crystal & space group & case & theory & remark & result \\
\hline
MgO & Fm-3m & Fe on Mg's site, charge 0, spin 2, about C2h symmetry, nucleus: Mg with 6 O at 2.09 to 2.10 Å, 4.22 Å from the atom with the most spin, mean of 2 alike & DFT-HSE06 & - & ²⁵Mg quadrupolar coupling constant C_Q -0.20 MHz; site spin magnetisation (Voronoi-cell integration) 0.004 electrons; net s-electron spin within the atom's projector augmented-wave sphere 0.001 electrons; net p-electron spin within the atom's projector augmented-wave sphere 0.001 electrons \\
interstitial fluorine in amorphous indium gallium zinc oxide (In:Ga:Zn = 2:3:1) & - & charge state -1, fluoride ion, F–Ga bond lengths 1.99 and 1.99 Å & DFT-r2SCAN & a learned potential made the glass & harmonic frequency of the defect's highest localized mode with the host clamped 387 cm^-1; q_Bader of that F -0.79 e \\
one Rh adatom at the A step of Pd(111), the step with a square microfacet & - & - & transition-state theory on r2SCAN+rVV10 with PBEsol's prefactor & this method missed its lab check on barriers; the adatom is metastable, as it's lower once it enters or rearranges the surface; the slab's magnetism may be an artefact; the prefactor is assumed, and may be tenfold off & step-edge exchange rate per path for adatom descent at 25 °C 8.7e+10 s⁻¹ \\
monoclinic ZrO2 & P21/c & Ga on Zr's site next to Nb on Zr's site, charge -1, spin 1/2, about C1 symmetry, nucleus: Nb with 7 O at 1.99 to 2.28 Å, part of the defect and with the most spin & PBEsol on HSE06 geometries & transition-metal guests' couplings missed their lab check; the orbital term is left out, and may be large & axial part (A∥ − A_iso)/2 of the niobium-93 hyperfine tensor 92.7 MHz \\
amorphous Al2O3 with 7.2 F/nm² & - & ligand transfer F* + Al(C2H5)3 → C2H5* + AlF(C2H5)2, which hands C2H5 to a top Al atom (originally bonded to 2 O and 2 F), 1.11 nm² supercell & ωB97M-V//r2SCAN+rVV10 & r2SCAN+rVV10 missed its lab check on barriers; a higher saddle may lie on the way; a more strongly bound state lies off this path; one patch of a glass that a learned potential made; the surface is metastable, as it has a lower form & overall activation barrier including product desorption (maximum energy increase from any state to a subsequent one) 1.45 eV \\
reaction Rh(C2H4)2(acac)* + O* → Rh(CH3C(O)CHC(CH2)O)(C2H4)2* + OH* on Rh(211) precovered with 7.9 O per nm² & - & 1.78 nm² cell, acac: acetylacetonate & rev-vdW-DF2 & the barrier may be too high, as the path starts above the reactants' lowest state & C-H bond length in the transition state (breaking bond) 1.36 Å; length of the forming H-O bond in the transition state 1.30 Å; absolute value of the transition-state imaginary frequency, frozen slab 1463 cm^-1; net Bader charge of the adsorbate at the transition state -0.59 e; zero-point vibrational energy correction to the forward reaction barrier -0.22 eV \\
reaction Ni(CH2CHCH2)(Cp)* → Ni(Cp)* + CH2CHCH2* on Si-terminated NiSi2(111) precovered with 5.2 CH2CHCH2 per nm² & - & supercell area of 1.15 nm² & harmonic transition-state theory on optB88-vdW//rev-vdW-DF2 & the same calculation in rev-vdW-DF2 missed its lab check on clean surfaces' barriers; the surface itself rearranges; the layer rearranges into a lower form than its reference; the barrier may be too high, as the path starts above the reactants' lowest state; counts from the reactant's rearranged layer; the top may be too high, as its layer is in a higher form than the reactant's; the search may have missed a lower arrangement of the layer; the path may rise further; a lower path may have been missed; only an estimate, as no saddle converged; may be too fast, as any rise to the separated fragments isn't counted & log10 k_f(200 °C) in s⁻¹ -29.9; log10 k_f(300 °C) in s⁻¹ -22.7; log10 k_f(400 °C) in s⁻¹ -17.7 \\
HZO & Pc & Co incorporated on the Hf sublattice, polar orthorhombic phase, Hf and Zr in alternate (001) planes, charge 0, spin 5/2, about C1 symmetry, nucleus: O with 1 Co at 2.00 Å, 1 Hf at 2.35 Å and 1 Zr at 2.37 Å, 2.0 Å from the atom with the most spin & r2SCAN on HSE06 geometries & a lower, rearranged state exists; in a test radical the isotropic part was over 25% off the all-electron value & ¹⁷O Fermi contact term -28.8 MHz; anisotropic part b of the ¹⁷O hyperfine interaction (A∥ = a_iso + 2b) -18.6 MHz \\
•In≡P2O dangling bond with an added F, near the Al2O3/InP(001) interface with In termination & - & interface 2: InP(001)/Al2O3, lower InP face, cation termination, 0.3 Å into InP & DFT-HSE06 & one site in one model; the defect moves or rebonds away from this site; the site was built around H, so may be tight; a lower structure may be missing; the passivant also bonds to other atoms; not checked against measurements & F dissociation energy to an interstitial site 9.1 Å into InP, E_F at E_V of InP (positive if bound) 0.85 eV; binding energy (positive if bound) relative to interstitial F 9.1 Å into the InP, Fermi level at mid-gap of InP 1.54 eV; energy gained by moving F from an interstitial site 9.1 Å into InP to the bound site, E_F at the conduction-band edge of InP 1.54 eV \\
amorphous Ga-Zn oxide (Ga:Zn = 1:1) & - & Zn atom (bonded to 4 O at 1.87 to 1.98 Å), defect-free, quenched sample 5 & LAK on r2SCAN geometries & such values missed their lab check; a learned potential made the glass & C_Q(⁶⁷Zn) 27.2 MHz \\
hexagonal gallium nitride & - & O incorporated on the N sublattice complexed with Mn incorporated on the Ga sublattice, charge +1, spin 2, about Cs symmetry, nucleus: Ga with 4 N at 1.94 to 1.95 Å, 3.11 Å from the atom with the most spin, mean of 2 alike & PBEsol on HSE06 geometries & - & ⁶⁹Ga quadrupole coupling constant 5.23 MHz; site spin magnetisation (Voronoi-cell integration) 0.015 electrons \\
reaction TaH3Cp2(g) + 3 SiH2Cl2(g) → TaSi2(s) + SiCl2(g) + 5 C2H2(g) + 5/2 H2(g) + 4 HCl(g) & - & - & ωB97M(2) with measured sublimation enthalpies and rev-vdW-DF2's formation energy of the solid & the same calculation in ωB97M-V missed its lab check & reaction enthalpy at 298 K 13.97 eV \\
4H-silicon carbide & - & interstitial C complexed with Mg incorporated on the Si sublattice, Si_k site, net magnetic moment 1 μB when the charge is -1 and 0 μB when it is -2 & DFT-r2SCAN & from an extrapolated curve; such barriers missed their lab check, and real ones can be far lower & classical hole capture barrier at charge -2 from the configuration coordinate diagram 2.20 eV \\
amorphous Ga2O3 & - & O atom (bonded to 3 Ga; 3.12 Å from the defect) at an O vacancy with one H 2.9 Å away (charge -1; as H on metal; the missing O was bonded to 3 Ga; the metals nearest to the vacant site are Ga at 1.3 Å, Ga at 1.6 Å, Ga at 2.6 Å, Ga at 3.5 Å and Ga at 3.5 Å) & DFT-r2SCAN & not checked against measurements; a learned potential made the glass; metals trap two of the electrons; without the cell's charged background, about 0.2 eV higher per unit of positive charge; with the core hole its sign may differ & initial-state O 1s binding energy relative to the average for oxygen in the defect-free film 0.09 eV; initial-state ΔBE(O 1s) vs. the same atom without the defect -0.25 eV \\
amorphous Ga-Zn oxide (Ga:Zn = 1:2) & - & O atom (bonded to 1 Ga and 3 Zn at 1.88 to 2.42 Å), defect-free, quenched sample 7 & LAK on r2SCAN geometries & such values missed their lab check; a learned potential made the glass; the sign means little, as η is near 1 & ¹⁷O QCC (C_Q) 3.57 MHz \\
clean Ge(100)-p(2×2) with buckled dimers & - & band of the C-H stretch of CH2 bonded to C and N (the higher in wavenumber of 2 such; one mode per cell) at the reacting site after the step Hf(NEtMe)4 → Hf(NEtMe)3* + NEtMe*, 1.3 nm² surface cell & rev-vdW-DF2 & not checked against measurements; the product may have lower forms & infrared intensity I_⊥ (per cell, field perpendicular to the surface plane) 1.5 km/mol \\
interstitial H atom in the vicinity of the a-HfO2/a-Al2O3 interface & - & distance to interface 1 = 1.9 Å, in a-Al2O3, CN(O) = 1 at q = +1, CN(Al) = 2 at q = -1 & HISS & one site in one model; shallow levels aren't counted & preferred charge state for a Fermi level at the valence band top of amorphous HfO2 1 e; defect charge state with the Fermi level at the conduction band edge of amorphous HfO2 -1 e \\
a Si dangling bond (backed by two Si and one O) near the interface of HfO2 on Si(001) & - & 0.4 Å into the Si from interface 1, the upper (001) face of Si against HfO2, total charge 0, reaction: Si• + H2S → Si-SH + H & LC-ωPBE & one path at one site in one model; the bonds that change differ from those named; the released atom ends up bonded, not free; not checked against measurements & saddle-point energy relative to the neutral dangling bond and H2S at infinite separation 1.10 eV; energy change from the isolated neutral dangling bond and gaseous H2S to the final state 0.42 eV \\
a bilayer of GaSe-type GaInS2 (S-Ga-In-S from the bottom) on GaSe sliding from AbbA BaaB to AbbA CbbC stacking & - & sites lettered from the bottom, anions in capitals, strained to a common lattice & optB86b-vdW & not checked against measurements; sensitive to the choice of valence shells & interlayer binding energy (in AbbA CbbC stacking) 18.87 meV/Å²; energy barrier for interlayer sliding away from AbbA CbbC stacking 17.44 meV per unit cell; sliding barrier per area (out of AbbA CbbC stacking) 1.433 meV/Å²; energy barrier to sliding out of AbbA BaaB stacking 13.57 meV per unit cell; peak interlayer shear stress (out of AbbA CbbC stacking) 333 MPa \\
ligand-exchange pathway from Ti(CH3)Cl3 + SiH(CH3)3 to TiHCl3 + Si(CH3)4 in the gas phase & - & - & ωB97M-V//ωB97X-D3(BJ) & not checked against measurements & 298 K activation enthalpy for the singlet channel measured from the separated-reactant asymptote 120.3 kJ/mol \\
RuTi & Pm-3m & vacancy-assisted Mn migration, replacing ruthenium, with a ruthenium-site vacancy as its partner & optB86b-vdW on r2SCAN geometries & the same calculation in r2SCAN missed its lab check; an upper bound & extrinsic diffusion activation energy (fixed vacancy concentration) 4.08 eV \\
amorphous HfO2 with 6.7 F atoms/nm² & - & S atom (bonded to H and C, and to Hf of the surface) of intact adsorbed EtSH, coverage 0.84 × 10¹⁴ cm⁻² & HSE06 ΔSCF on r2SCAN+rVV10 geometries & not checked against measurements; one small patch, and a learned potential made the glass; the surface is metastable, as it has a lower form & S 2p3/2 core-level shift relative to S bonded to H and C in gas-phase ethanethiol 0.47 eV \\
β-Si3N4 (0001) facet functionalized with NH2 at 6.0/nm² and NH at 6.0/nm² & - & C atom (in C5H13O2Si; bonded to 3 H and O; 3.2 Å above the adsorbate-free surface's top heavy atom) of the adsorbed product of the step N-H* + Si(nPr)(OMe)3 → N-Si(nPr)(OMe)2* + MeOH, coverage 0.67 × 10¹⁴ cm⁻² & r2SCAN ΔSCF on r2SCAN+rVV10 geometries & not checked against measurements; the product may have lower forms & core-level C 1s binding-energy shift (relative to C bonded to 3 H and O in gaseous Si(nPr)(OMe)3, a mean over 3 such atoms) -0.97 eV; initial-state part of the C 1s shift (relative to C bonded to 3 H and O in gaseous Si(nPr)(OMe)3, a mean over 3 such atoms) -0.09 eV; final-state (screening) part of the C 1s shift (relative to C bonded to 3 H and O in gaseous Si(nPr)(OMe)3, a mean over 3 such atoms) -0.88 eV \\
thermal ALD of Ni on Ni(111) from Ni(CO)4, then O2, then H2 & - & doses: 10 Pa for 2 s then 100 Pa for 10 s then 100 Pa for 10 s, with 5 s purges & a mean-field microkinetic model on optB88-vdW//rev-vdW-DF2 (worse than guessing on published processes) & this model missed its lab check; the model has no sink for the precursor's carbon, so any that stays limits growth; saturation is unsure, as dense layers rebuild the surface; unlimited, CVD-like growth from an endless supply of gas & net areal density of Ni atoms added per cycle at 100 °C 13 atoms/nm²; net areal density of Ni atoms added per cycle at 200 °C 5400 atoms/nm² \\
shorted capacitor of wurtzite Al0.67Sc0.33N (0001) on Pt(111) and under Hf-ended HfN(111) & - & 8 cation planes thick, ordered alloy with zigzag chains of the rarer cation, fcc Pt and rock-salt HfN strained to fit the film, abrupt single-domain model, polarized toward the top interface & PBEsol on r2SCAN+rVV10 geometries & the same calculation in HSE06 missed its lab check; a band edge may be pinned at the Fermi level & electron Schottky barrier height with polarization pointing away from the interface 1.36 eV; φ_Bn at the interface where P points from the film into the electrode 0.18 eV; hole Schottky barrier height with polarization pointing away from the interface 1.13 eV; hole injection barrier at the electrode to which the polarization points 2.31 eV \\
the reaction Al(CH3)2Cl* → Al(CH3)2* + Cl* on Al-terminated Al3Ti(110) precovered with 3.6 CH3CH(CH3)O per nm² & - & 1.4 nm² cell & harmonic transition-state theory on optB88-vdW//rev-vdW-DF2 & the same calculation in rev-vdW-DF2 missed its lab check on clean surfaces' barriers; the saddle has no imaginary mode on a rigid slab; the layer rearranges into a higher form than its reference, and a lower one may exist; any barrier to entering the layer is left out; may be too fast, as any rise to the separated fragments isn't counted & log10 of the unblocked reaction probability per gas-surface encounter at 300 °C (no blocking by the layer) -1.5 \\
OH-terminated α-cristobalite SiO2(101) with 4.9 single Si-OH groups per nm² & - & band of the Si-O stretch of OH bonded to Si (mixed with the bend of OH bonded to Si; motion of the slab's own bonds; 9 modes per cell) at the reacting site before the step O-SiMe3* + AlCl3 → O-AlCl2* + SiMe3Cl (earlier: SiMe3(NMe2) binds at O-H and loses NMe2 as HNMe2), 1.6 nm² surface cell & r2SCAN+rVV10 & such values missed their lab check in r2SCAN+rVV10 & intensity-weighted ⟨ν̃_harm⟩ 921 cm^-1; harmonic wavenumber after deuteration (H → D) 889 cm^-1 \\
a-InGaZnO (In:Ga:Zn = 1:1:2) & - & O atom (bonded to 1 Ga and 2 Zn at 1.82 to 1.93 Å), defect-free, melt-quenched sample 7 & r2SCAN with semicore states & such values missed their lab check; a learned potential made the glass & ¹⁷O QCC (C_Q) 5.19 MHz \\
aqueous-phase dissociation according to [Ba(HO2)(H2O)8]⁺ ⇄ H⁺ + [Ba(HO2)(OH)(H2O)5] + 2 H2O & - & ligand, in any protonation state: peroxide & r2SCAN-D4/SMD//B3LYP-D4 with 12 explicit outer waters & the same calculation in ωB97M-V/SMD missed its lab check; the method's mean absolute error on like measurements is 2.6 log units; a species may have a lower form & negative base-10 logarithm of the acid dissociation constant at 25 °C 13.3 \\
single F adatom on the Mo(211) surface & - & - & r2SCAN+rVV10 & not checked against measurements; the slab's magnetism may be an artefact & adatom binding energy relative to the free atom (negative = bound) -5.812 eV \\
MoCl5(ads) → MoCl4(ads) + Cl(ads) on MoSi2(112) (tetragonal, Si termination, I precoverage 5.6 nm⁻²) & - & supercell area of 1.24 nm² & rev-vdW-DF2 & this method puts whole depositions too far uphill; the surface itself rearranges; the layer rearranges into a higher form than its reference, and a lower one may exist; the search may have missed a lower arrangement of the layer & ΔE of reaction with adsorbates at infinite separation -0.11 eV \\
Si(100)-(2×1):Cl with one Cl per dimer atom & - & etch step Cl2(g) → Cl (on the site's neighbour Si and the site's own Sn) + Cl (on the site's own Sn), with the surface's Si-Sn (the named bond) parted (the first reaction of Cl2 near the Sn-Si back bond of (*Si)2SnCl2; once the site has reacted with 1 Cl2; Sn in place of the reacting Si atom), cell area 1.18 nm² & r2SCAN+rVV10 & includes the strain of a crowded layer & Δμ_z per cell (TS − initial surface, z pointing out of the surface) 0.03 e Å; Hirshfeld charge on the reacting Si atom at the transition state 0.00 e; Hirshfeld charge on the reacting Sn atom at the transition state 0.28 e; dipole change Δμ per cell along the outward surface normal (adsorbed-product state minus starting surface) -0.23 e Å \\